Ti3Co4Ag in P3m1; EAM (force field); lowest zone-center optical phonon frequency (negative if imaginary): 40.39 cm-1
LaCr2SiGeC in P4mm; PBEsol; lowest zone-center optical phonon frequency (negative if imaginary): 158.4 cm-1
TiSn in P63/mmc; PBEsol; lowest zone-center optical phonon frequency (negative if imaginary): 44.96 cm-1
Ti4PdCu in I422; PET-OMat-S (machine-learned potential); lowest zone-center optical phonon frequency (negative if imaginary): 89.52 cm-1